Simulation summary

Compound & System & Theory & Length of the new C-F bond in the product [Å] & Length of the new C-H bond in the product [Å] \\
\hline
dimer-reconstructed diamond(100)-(2×1) capped with one H per dimer atom & etch step (*C)2(*CH)CH + HF(g) → (*C)(*CH)CHF + *CH (HF breaking the C-C back bond), 1.01 nm² cell & r2SCAN+rVV10 & 1.41 & 1.05 \\